HSE run on ScMoO3 (space group P-1) finished: net magnetic moment = 0.0 μB per atom